Calculated properties

When the neutral indium vacancy (site 2 of 2) in a sheet of BiIn2SbTe6 (20-atom supercell) is calculated with DFT (PBE) (remark: doubtful), the work function is 4.53 eV.
When a (001) thin film of VB (vanadium boride) (about 9 Å thick, with nickel in place of the outermost vanadium) is calculated with DFT (PBE), the work function is 5.22 eV.
We ran DFT (PBEsol) on V2AlC MAX phase (11-20) [P63/mmc, No. 194] (4.3 Å thick film) and found that its work function is 4.22 eV.
We ran DFT-LDA on the (001) face of MnS2 (manganese sulfide) [Pa-3, No. 205] (11.0 Å thick film) and found that its work function is 5.13 eV.